Computed values

MgZn5 (P-6m2, hexagonal), lattice fixed to that of MgAl5 | PBEsol | N(E) within ~0.2 eV of E_F: 0.315 states/eV per atom | polarization-averaged intraband plasma energy: 8.728 eV | in-plane Drude plasma frequency: 7.872 eV | intraband plasma frequency ω_p (E ∥ c): 10.23 eV | direction-averaged ρλ: 8.819 10⁻¹⁶ Ω m² | basal-plane ρλ: 10.33 10⁻¹⁶ Ω m²
MoW3 (Immm), -2% biaxial strain in the (010) plane | SCAN+rVV10 | N(E) within ~0.2 eV of E_F: 0.454 states/eV per atom | average band velocity magnitude at E_F: 8.030 10⁵ m/s | elastic strain energy: 24.61 meV/atom | average in-plane stress (tensile positive): -12.82 GPa
MgCdPd3Si (R3m, rhombohedral), +0.8% [1-100] uniaxial strain | r2SCAN | N(E) within ~0.2 eV of E_F: 0.197 states/eV per atom | elastic strain energy: 0.480 meV/atom | applied uniaxial stress (σ > 0 for tension): 1.173 GPa
InGeTe2 (R-3m), +1% uniaxial strain along [1-100] | r2SCAN | N(E) within ~0.2 eV of E_F: 0.393 states/eV per atom | average band velocity magnitude at E_F: 7.624 10⁵ m/s | elastic strain energy: 0.483 meV/atom | applied uniaxial stress (σ > 0 for tension): 0.510 GPa